SnSi4C2Ge3 (#8), Sb-for-Ge substitution (site 3 of 3), 1 in every 9 substituted / GFN1-xTB (tight binding) / electronic DOS in a window of about ±0.4 eV centered on the Fermi energy 0.128 states/eV per atom
MoFePtNi (#99) / DFT (PBE) / magnetic moment per atom 0.84 Bohr magnetons per atom
Ge2SbAlTe5 (P3m1), neutral Al-on-Te antisite (next to 3 Al and 3 Ge), 36-atom cell / rev-vdW-DF2 / mean outward displacement of first-shell atoms from the defect site -0.129 Å / maximum host-atom displacement 0.215 Å
3R-NbS2 (R3m), sheet, 2 layers / DFT-LDA / workfunction 6.36 eV
β-BiI, neutral I vacancy (site 1 of 2), supercell of 24 atoms, under bismuth-rich conditions / PBE+D3(BJ) (remark: doubtful) / energy of formation 1.34 eV
Li2Ag2Cl3Br (#160), (11-20) slab, 9.5 Å thick film / DFT (PBEsol) / E_vac − E_CBM 3.94 eV
Li2LuBiS4 (#12) / PET-MAD-S 1.6 (machine-learned potential) / Hill-averaged shear modulus GH 29.48 GPa / polycrystalline Young's modulus (Hill) 73.21 GPa / VRH Poisson's ratio 0.242 / longitudinal acoustic velocity (polycrystalline average) 4.021 km s⁻¹ / polycrystalline transverse sound velocity 2.347 km s⁻¹ / ΘD (elastic) 283.6 K
PtPd2NiSi2 (P-4m2), Au substituting for Pt, 1 in 4 / BLYP (remark: doubtful: it includes the strain energy of another functional's geometry) / substitution energy 1.45 eV
Al12As9SbP2 (#6) / PBE+D3 / calculated bandgap energy 1.42 eV
ZrN (#194), (10-10) slab, 11.1 Å thick film / DFT (PBE) / workfunction 3.42 eV [experimental value: ZrN (Fm-3m): work function 3.9 eV]
In2Ga3As5 (#160), (11-20) slab, 4.1 Å thick film / optB88-vdW (remark: doubtful: it includes the strain energy of another functional's geometry) / surface formation energy 0.52 J m-2
La2GaAlO6 (#148), (11-20) slab, 8.1 Å thick film / PBE+D3(BJ) / E_vac − E_CBM 2.86 eV
HfZrCN (#156), neutral N vacancy, 36 atoms per supercell / DFT (PBEsol) / mean outward displacement of first-shell atoms from the defect site 0.063 Å / maximum host-atom displacement 0.127 Å
A15 Ti3Ir, Fe-for-Ir substitution, 1 in every 8 substituted / DFT (PBE) / electronic DOS in a window of about ±0.4 eV centered on the Fermi energy 1.374 states/eV per atom
In4Ga4As7Sb (#38), neutral As vacancy (site 3 of 5), 32-atom host supercell, chemical potentials taken from the elemental phases / PBEsol+D3(BJ) (remark: doubtful: it includes the strain energy of another functional's geometry) / energy of formation 2.79 eV
Sn2GeSi3N8 (Pm), neutral N vacancy (site 7 of 8), 28-atom cell, from the pure elements / PBE+D3(BJ) (remark: doubtful: it includes the strain energy of another functional's geometry) / energy of formation 1.15 eV
zinc-blende InSb (F-43m), (110) surface, 11.5 Å film / DFT (PBEsol) / valence band maximum below the vacuum level 4.54 eV [experimental value: ionisation energy 4.84 eV (single crystal, (110) face, 1x1 surface)]
Sn2Si3C4Ge (#1) / DFT (PBE) / calculated bandgap energy 0.82 eV
SiGe3C4 (#215) / DFT (PBE) / V/N 11.8 Å³ per atom
AlB2N2P (#8), neutral N vacancy (next to 2 B), 36-atom host supercell, chemical potentials taken from the elemental phases / PBE+D3(BJ) / energy of formation 3.12 eV
ZnSnO3 (C2/m), (100) surface, 12.6 Å film / PBE+D3 / E_vac − E_CBM 5.64 eV
ZrTe5 (#63), two-dimensional (2D) nanosheet, thickness 1 layer / PBE+D3(BJ) / workfunction 4.34 eV
MgO (#225), (001) slab, 10.5 Å thick film / DFT (PBEsol) / calculated bandgap energy 3.68 eV [experimental value: bulk MgO (rock-salt, Fm-3m): band gap 8.0 eV (approximate value)]
Ge2N2O (#36), (010) slab, 8.7 Å thick film / HSE06@PBE / E_vac − E_CBM 4.49 eV